Computed values

* Bi2ZnFe2O8(OH)2 [P21/c]: r2SCAN+U magnetic moment per atom 0.00 μB/atom
* Pt2RbTe3 [R-3m, no. 166]: r2SCAN+rVV10, harmonic 1D u_rms(Te) at 298 K (r2SCAN+rVV10) 0.1176 Å
* VZrF6 [Fm-3m, no. 225]: hybrid DFT (HSE06) calculated energy gap 3.20 eV
* Cu2CdSiSe2S2 [C2]: DFT (r2SCAN) largest eigenvalue of κ_lat (r2SCAN, phonon BTE, T = 300 K) 3.51 W/(m·K)
* Mo3GdBaKO12 [Cc, no. 9]: r2SCAN+U (remark: the magnetic order is undecided) magnetic moment per atom 0.00 μB/atom
* wolframite-type nickel molybdate: r2SCAN+U mean atomic volume 10.6 A^3/atom
* GeC2O6 [Pa-3, no. 205]: DFT (r2SCAN) mean atomic volume 10.3 A^3/atom
* Cu2ZnSnTe3Se [Cm]: DFT (r2SCAN) density 5.90 g/cm3, energy above the convex hull of competing phases 39 meV/atom, cohesive energy 3.05 eV atom⁻¹